Computed values

We ran PBE0-D3(BJ)/SMD//B3LYP-D4 with no outer waters on the equilibrium between [Ce(H2O)8]³⁺ + C6H6NO6³⁻ and [Ce(C6H6NO6)(H2O)5] + 3 H2O in water (ligand, in any protonation state: nitrilotriacetate) (remark: the same calculation in ωB97M-V/SMD missed its lab check; the method's mean absolute error on like measurements is 10.0 log units) and found that its log10 of the stability constant at 25 °C is 29.1.